1. Pd3Tl2SeS (R3m): PBEsol bulk elastic modulus 69 GPa
2. TiTaMnIr (F-43m, no. 216): SevenNet-l3i5 (machine-learned potential) bulk elastic modulus 235 GPa
3. Mg2VI6 (C2/m, no. 12): MACE-MPA-0+D3(BJ) (machine-learned potential) bulk elastic modulus 14 GPa
4. SnGe8C (R3m, no. 160): PBEsol bulk elastic modulus 70 GPa